{"compound": "Yb₂AlSi₂", "space_group": "P4/mbm", "method": "PBEsol, quasi-harmonic to first order", "orientationally averaged linear TEC α at T = 300 K (GGA-PBEsol) [10⁻⁶/K]": 12.8, "mean linear CTE (300–1000 K, PBEsol) [10⁻⁶/K]": 13.7, "GGA-PBEsol mean Grüneisen coefficient at 300 K": 1.46, "isochoric thermal pressure coefficient at 300 K calculated with the PBEsol functional [MPa/K]": 2.97}
{"compound": "V₃Ni₁₂Rh₈B₆", "space_group": "Fm3̄m", "method": "PBEsol, quasi-harmonic to first order", "orientationally averaged linear TEC α at T = 300 K (GGA-PBEsol) [10⁻⁶/K]": 7.8, "mean linear CTE (300–1000 K, PBEsol) [10⁻⁶/K]": 8.7, "GGA-PBEsol mean Grüneisen coefficient at 300 K": 1.78, "isochoric thermal pressure coefficient at 300 K calculated with the PBEsol functional [MPa/K]": 6.11}
{"compound": "VMo₂C₂", "space_group": "Cmc2₁", "method": "PBEsol, quasi-harmonic to first order", "orientationally averaged linear TEC α at T = 300 K (GGA-PBEsol) [10⁻⁶/K]": 5.0, "mean linear CTE (300–1000 K, PBEsol) [10⁻⁶/K]": 6.2, "GGA-PBEsol mean Grüneisen coefficient at 300 K": 1.51, "isochoric thermal pressure coefficient at 300 K calculated with the PBEsol functional [MPa/K]": 4.25}
{"compound": "Ti₄VSi₃", "space_group": "I4/mcm", "method": "PBEsol, quasi-harmonic to first order", "orientationally averaged linear TEC α at T = 300 K (GGA-PBEsol) [10⁻⁶/K]": 7.6, "mean linear CTE (300–1000 K, PBEsol) [10⁻⁶/K]": 8.6, "GGA-PBEsol mean Grüneisen coefficient at 300 K": 1.43, "αa at 300 K (PBEsol) [10⁻⁶/K]": 6.4, "PBEsol thermal expansion coefficient of lattice parameter b at T = 300 K [10⁻⁶/K]": 6.4, "αc (300 K, PBEsol) [10⁻⁶/K]": 10.1}
{"compound": "LaTiSbO₆", "space_group": "P312", "method": "PBEsol, quasi-harmonic to first order", "orientationally averaged linear TEC α at T = 300 K (GGA-PBEsol) [10⁻⁶/K]": 6.2, "mean linear CTE (300–1000 K, PBEsol) [10⁻⁶/K]": 7.4, "GGA-PBEsol mean Grüneisen coefficient at 300 K": 1.05}
{"compound": "CsCl-type CuBe", "method": "PBEsol, quasi-harmonic to first order", "orientationally averaged linear TEC α at T = 300 K (GGA-PBEsol) [10⁻⁶/K]": 13.7, "mean linear CTE (300–1000 K, PBEsol) [10⁻⁶/K]": 15.6, "GGA-PBEsol mean Grüneisen coefficient at 300 K": 1.72, "isochoric thermal pressure coefficient at 300 K calculated with the PBEsol functional [MPa/K]": 6.22}
{"compound": "ScPt2Al", "space_group": "P63/mmc", "method": "PBEsol, quasi-harmonic to first order", "orientationally averaged linear TEC α at T = 300 K (GGA-PBEsol) [10⁻⁶/K]": 9.4, "mean linear CTE (300–1000 K, PBEsol) [10⁻⁶/K]": 10.0, "GGA-PBEsol mean Grüneisen coefficient at 300 K": 1.96, "isochoric thermal pressure coefficient at 300 K calculated with the PBEsol functional [MPa/K]": 4.60}
{"compound": "RuPdPt₇Pb", "space_group": "I4/mmm", "method": "PBEsol, quasi-harmonic to first order", "orientationally averaged linear TEC α at T = 300 K (GGA-PBEsol) [10⁻⁶/K]": 10.2, "mean linear CTE (300–1000 K, PBEsol) [10⁻⁶/K]": 10.6, "GGA-PBEsol mean Grüneisen coefficient at 300 K": 2.73, "isochoric thermal pressure coefficient at 300 K calculated with the PBEsol functional [MPa/K]": 7.25}
{"compound": "KNO", "space_group": "P2₁/c", "method": "PBEsol, quasi-harmonic to first order", "orientationally averaged linear TEC α at T = 300 K (GGA-PBEsol) [10⁻⁶/K]": 38.5, "GGA-PBEsol mean Grüneisen coefficient at 300 K": 1.69, "isochoric thermal pressure coefficient at 300 K calculated with the PBEsol functional [MPa/K]": 3.38}
{"compound": "Li₃Ru₆Zn₂P₆", "space_group": "I4/mmm", "method": "PBEsol, quasi-harmonic to first order", "orientationally averaged linear TEC α at T = 300 K (GGA-PBEsol) [10⁻⁶/K]": 9.4, "mean linear CTE (300–1000 K, PBEsol) [10⁻⁶/K]": 10.5, "GGA-PBEsol mean Grüneisen coefficient at 300 K": 1.47, "isochoric thermal pressure coefficient at 300 K calculated with the PBEsol functional [MPa/K]": 3.70}
{"compound": "K₂O₂", "space_group": "Cmce", "method": "PBEsol, quasi-harmonic to first order", "orientationally averaged linear TEC α at T = 300 K (GGA-PBEsol) [10⁻⁶/K]": 29.7, "GGA-PBEsol mean Grüneisen coefficient at 300 K": 1.54}
{"compound": "Cs2TlGaF6", "space_group": "Fm-3m", "method": "PBEsol, quasi-harmonic to first order", "orientationally averaged linear TEC α at T = 300 K (GGA-PBEsol) [10⁻⁶/K]": 27.3, "GGA-PBEsol mean Grüneisen coefficient at 300 K": 1.61, "isochoric thermal pressure coefficient at 300 K calculated with the PBEsol functional [MPa/K]": 3.18}
{"compound": "KBe₂(BO₃)F₂", "space_group": "R32", "method": "PBEsol, quasi-harmonic to first order", "orientationally averaged linear TEC α at T = 300 K (GGA-PBEsol) [10⁻⁶/K]": 22.7, "GGA-PBEsol mean Grüneisen coefficient at 300 K": 0.84, "αa at 300 K (PBEsol) [10⁻⁶/K]": 0.2, "PBEsol thermal expansion coefficient of lattice parameter b at T = 300 K [10⁻⁶/K]": 0.2, "αc (300 K, PBEsol) [10⁻⁶/K]": 67.7}